Task: estimate the B3LYP-D4/C-PCM result for the intermediate in the aqueous cleavage of the W-N bond of WO2(OH)-NHWO2OH (a cluster model of the oxidised surface of a nitride of W) by HF with H3O⁺ (3 further explicit waters, etchant at 1 mol/L, its parts already together, a path on which the metal first binds the new group; at this point: with the bond whole and a new group other than water on the metal).
Answer: d(W–N) for the bond to the leaving group 2.175 Å, length of the new W-F bond 1.916 Å and angle between the newly bound group and the leaving group at the reaction center 160 °

Task: estimate the B3LYP-D4/C-PCM result for the transition state in the aqueous cleavage of the W-N bond of WO2(OH)-NHWO2OH (a cluster model of the oxidised surface of a nitride of W) by OH⁻ (3 further explicit waters, etchant at 1 mol/L, hydrolysis; at this point: W-N breaks).
Answer: d(W–N) for the bond to the leaving group 3.393 Å and magnitude of the imaginary vibrational frequency 93 cm^-1